Task: estimate the rVV10 result for VMgI4 (space group No. 166).
Answer: softest optical mode frequency at q = 0 (negative if unstable) 19.20 cm^-1

Task: estimate the HSE06 result for κ-AlCo3C (remark: doubtful: the cells may be in different spin or electronic states, so their differences needn't come from the stated change).
Answer: heat of formation 0.1 eV atom⁻¹

Task: estimate the PBEsol result for trigonal BaSi2 (space group P-3m1) (+0.75% biaxial strain in the (0001) plane).
Answer: density of states N(E) averaged over approximately E_F ± 0.2 eV 0.384 states/eV per atom, Fermi velocity averaged over the Fermi surface 5.850 10⁵ m/s, intraband plasma frequency ω_p (isotropic average) 4.101 eV, in-plane Drude plasma frequency 4.421 eV, bare c-axis plasma frequency ω_p,c 3.372 eV and mean ρ_0 × λ over crystal directions 20.26 10⁻¹⁶ Ω m²

Task: estimate the r2SCAN+SOC result for Sn2Ag (space group No. 225) (-0.8% biaxial strain in the (111) plane).
Answer: strain energy per atom -0.605 meV per atom and mean in-plane stress σ_∥ (positive = tensile) 0.463 GPa